Crystal & Symmetry & Case & Functional & Remark & Result \\
\hline
ZrNbSn & I4/mmm, tetragonal & (110) in-plane biaxial strain of +2% & MACE-MPA-0 (machine-learned potential) & - & lowest q = 0 optical phonon frequency ν$_{opt}$ (minus sign if imaginary) 74.34 cm-1 \\
Ga$_{2}$PAs & R-3m, rhombohedral & - & AM05 & doubtful: it includes the strain energy of another functional's geometry & ΔH$_{f}$ -0.2 eV per atom \\
Ag$_{4}$Cu$_{4}$Bi$_{3}$Sb & P-43m, cubic & - & GGA-PBEsol & - & cell volume per atom 20 Å^3/atom \\
Mg$_{2}$YSi$_{2}$ & P4/mmm, tetragonal & - & WC & - & computed bandgap 0.0 eV \\
TaCo2B2 & I4/mmm & - & GGA-PBEsol & without LO-TO splitting & highest optical phonon frequency at Γ 672 cm-1 \\
MgCd$_{2}$ZnTe$_{4}$ & R3m, rhombohedral & - & r²SCAN & without LO-TO splitting & highest optical phonon frequency at Γ 269 cm-1 \\
MgCu2HfTe4 & I-42m & -1% biaxial strain in the (001) plane & r²SCAN & - & computed bandgap 1.1 eV \\
WNb5 & Cmmm & - & PET-OMat-S (machine-learned potential) & without LO-TO splitting & highest optical phonon frequency at Γ 194 cm-1 \\